{"formula": "Ca3 Ga3 Ge2 Pd1", "sg": "P31m, No. 157", "case": "neutral Ge_Pd center, 54-atom cell, from the pure elements", "xc": "r2SCAN+D3(BJ)-ATM", "remark": "doubtful: it includes the strain energy of another functional's geometry", "formation enthalpy [eV]": 0.84}
{"formula": "Pb3 S3 Se2 Sn2", "sg": "Cm, No. 8", "case": "neutral S_Se center (next to 3 Pb and 3 Sn), 30-atom cell, from the pure elements", "xc": "PBEsol", "formation enthalpy [eV]": -0.01}
{"formula": "Hf1 Sc1 Zr6", "sg": "Amm2, No. 38", "case": "neutral Sc_i center, 32-atom cell, from the pure elements", "xc": "HSE06", "remark": "doubtful: it includes the strain energy of another functional's geometry", "formation enthalpy [eV]": 3.48}
{"formula": "YMnSi", "sg": "Pnma", "case": "neutral Mn vacancy, 24-atom cell, from the pure elements", "xc": "r2SCAN", "formation enthalpy [eV]": 1.27}
{"formula": "Ac2 Mg1 O4", "sg": "I4/mmm, No. 139", "case": "neutral V_O center (next to 2 Mg), 35-atom cell, from the pure elements", "xc": "MS-PBEl", "remark": "doubtful: it includes the strain energy of another functional's geometry", "formation enthalpy [eV]": 5.96}
{"formula": "SrRuGe3", "sg": "P63/mmc", "case": "neutral Ge interstitial, 30-atom cell, from the pure elements", "xc": "optB88-vdW", "remark": "doubtful: it includes the strain energy of another functional's geometry", "formation enthalpy [eV]": 3.59}
{"formula": "Ge2 Sn3", "sg": "Cm, No. 8", "case": "neutral V_Sn center (site 1 of 6), 30-atom cell, Ge-rich", "xc": "r2SCAN+SOC", "remark": "doubtful: it includes the strain energy of another functional's geometry", "formation enthalpy [eV]": 1.92}
{"formula": "V3 W1", "sg": "Fm-3m, No. 225", "case": "neutral Vac_W center, 32-atom cell, W-rich", "xc": "PBEsol", "formation enthalpy [eV]": 3.42}
{"formula": "Cu2 Ge2 Ni3", "sg": "R-3m, No. 166", "case": "neutral C_i center, 28-atom cell, from the pure elements", "xc": "PET-OMAD-S (machine-learned potential)", "formation enthalpy [eV]": 2.90}
{"formula": "Ni1 P1 Ta1", "sg": "Pnma, No. 62", "case": "neutral B_i center, 24-atom cell, from the pure elements", "xc": "MACE-MPA-0 (machine-learned potential)", "formation enthalpy [eV]": 2.21}
{"formula": "In2 Rh2 Zn1", "sg": "P4/mbm, No. 127", "case": "neutral V_In center, 30-atom cell, from the pure elements", "xc": "HSE06", "remark": "doubtful: it includes the strain energy of another functional's geometry", "formation enthalpy [eV]": 2.05}
{"formula": "Ge1 La2 S5", "sg": "Pbam, No. 55", "case": "neutral Li_i center, 32-atom cell, from the pure elements", "xc": "r2SCAN+rVV10", "remark": "doubtful: a reported test of magnetic order or of stability may not show what is said of it", "formation enthalpy [eV]": -1.71}
{"formula": "Al4 In1 N5", "sg": "Imm2, No. 44", "case": "neutral V_Al center (site 1 of 2), 50-atom cell, from the pure elements", "xc": "r2SCAN", "formation enthalpy [eV]": 9.49}
{"formula": "Cu1 Pd6 Pt1", "sg": "Fm-3m, No. 225", "case": "neutral V_Pd center, 32-atom cell, from the pure elements", "xc": "PBEsol", "remark": "doubtful", "formation enthalpy [eV]": 1.38}
{"formula": "Au3 Cu2 In3 Pd1", "sg": "P-62m, No. 189", "case": "neutral V_In center, 27-atom cell, from the pure elements", "xc": "r2SCAN+SOC", "remark": "doubtful: it includes the strain energy of another functional's geometry", "formation enthalpy [eV]": 0.75}
{"formula": "V6PtIn", "sg": "Pm-3", "case": "neutral Pt-on-In antisite, 32-atom cell, from the pure elements", "xc": "r2SCAN", "formation enthalpy [eV]": -2.33}